Calculated properties

[r2SCAN] S-for-N substitution at a threefold N bonded to two Ga and one Al, close to the interface between SiO2 and the polar faces of Al0.25Ga0.75N, d = 1.1 Å into Al0.25Ga0.75N, interface 2: N-polar Al0.25Ga0.75N(000-1)/SiO2 (remark: one site in one model; not checked against measurements): passivation reaction energy (negative if exothermic) exchanging atoms with orthorhombic S8 and N2 molecules (Fermi level at mid-gap of Al0.25Ga0.75N) = -1.21 eV